First-principles data

* Hf3SiN [Cmcm], (110) facet, 9.6 Å slab: r²SCAN work function 3.69 eV
* monoclinic LaTaO4 [P21/c]: HSE calculated maximum bandgap in the neighbourhood of the Fermi energy 5.098 eV, calculated energy of the lowest unoccupied state relative to the highest occupied state 5.098 eV
* RuY2F2 [I4/mmm], (100) facet, 5.2 Å slab: GGA-PBEsol calculated E_gap 0.00 eV
* In3GaN2As2 [Cm], (010) surface, 5.7 Å film: r2SCAN+D4 (remark: doubtful: it includes the strain energy of another functional's geometry) E_surf 0.89 J/m^2
* Sn2Pb6Se3Te5 [Amm2]: r²SCAN lattice parameter along the a axis 4.502 angstrom, lattice parameter b 9.005 angstrom, lattice parameter c 25.43 angstrom
* MnTiO4 [P2/c], neutral missing titanium atom, 24-atom host supercell: GGA-PBEsol (remark: not the ground state) cell spin magnetic moment 8 μ_B, maximum site-projected spin moment 1.989 μ_B
* Pd4W [I4/m]: r²SCAN volume 14.9 A^3/atom
* Bi2Ni2SrBa3O12 [P-4m2]: r²SCAN mean density of states in a window of roughly ±0.4 eV centred on EF 0.175 states/eV per atom, mixing energy relative to Ba2NiBiO6 and Sr2NiBiO6 in the Fm-3m structure 1.496 meV per atom
* Nb3ZrCN3 [P3m1], oxygen substituting for nitrogen (site 1 of 3), 1 out of 12: r²SCAN ΔE_sub -1.42 eV
* Zn2Ba3P4 [C2/m]: r2SCAN+D3(BJ)-ATM E_f -1.03 eV per atom
* hexagonal Fe3Ge, (10-11) facet, 12.0 Å slab: optPBE-vdW (remark: doubtful: it includes the strain energy of another functional's geometry) E_surf 2.05 J/m^2
* BaSrCrO4 [P21/m]: HISS calculated E_gap 4.40 eV
* diplatinum silicide [P31m], iron substituting for silicon (9-fold site), 1 out of 9: r²SCAN mean density of states in a window of roughly ±0.4 eV centred on EF 0.258 states/eV per atom, spin polarization ratio near the Fermi energy -1.45 %, cell spin magnetic moment 4.472 μ_B, maximum site-projected spin moment 3.523 μ_B
* SnInCu [P4/nmm], (100) facet, 11.2 Å slab: r2SCAN+D3(BJ) (remark: doubtful: it includes the strain energy of another functional's geometry) E_surf 0.87 J/m^2
* Ni2Co [Immm], (001) facet, 11.0 Å slab: MACE-MPA-0 (machine-learned potential) E_surf 2.66 J/m^2
* Cu2Pt2Co [R-3m]: GGA-PBEsol (remark: without LO-TO splitting) highest optical phonon frequency at Γ 253 cm^-1
* InAg2Au2 [R3m], neutral missing silver atom (next to 9 Ag and 3 In), 35-atom host supercell: r²SCAN (remark: doubtful) mean density of states in a window of roughly ±0.4 eV centred on EF 0.316 states/eV per atom
* In2GaPAs2 [Pm]: vdW-DF3-opt2 calculated energy of the lowest unoccupied state relative to the highest occupied state 0.000 eV
* HfTaSnSe6 [Cm], neutral H interstitial, 27-atom cell: rVV10 mean density of states in a window of roughly ±0.4 eV centred on EF 0.239 states/eV per atom
* Mo2WZrS8 [P-6m2], iron substituting for molybdenum, 1 out of 6: MACE-MPA-0 (machine-learned potential) (remark: doubtful: it includes the strain energy of another functional's geometry) ΔE_sub 2.30 eV
* RuNi3Si8 [Fmmm], As substituting for Si, 1 in 16: r²SCAN ΔE_sub 0.85 eV
* AgCaAsO4 [I-4]: GGA-PBEsol calculated lowest direct bandgap 1.863 eV
* SnAu3Ag [C2/c]: GGA-PBEsol mean density of states in a window of roughly ±0.4 eV centred on EF 0.280 states/eV per atom
* PtV3Hf2 [R-3m], neutral platinum on the hafnium site, 24-atom host supercell: GGA-PBEsol mean density of states in a window of roughly ±0.4 eV centred on EF 1.044 states/eV per atom